DFT results

Within DFT (LDA), the (110) surface plane of ZnO [I4cm, #108] (d_slab = 13.5 Å) (remark: doubtful: it includes the strain energy of another functional's geometry) is found to have a surface energy of 1.11 J/m².
Within DFT (LDA), the (100) surface plane of Al4Nb2La [I4/mmm, #139] (d_slab = 14.0 Å) is found to have a density of states N(E) averaged over approximately EF ± 0.2 eV of 0.745 states/eV per atom.
S substituting for P in Ba2P [Cmce] (1 in 8) was studied in DFT-r2SCAN, where its energy of substitution equals -1.62 eV.
The (10-10) surface plane of BiIrY [P-62m, #189] (d_slab = 13.1 Å) was studied in MS0, where its calculated Eg equals 0.00 eV.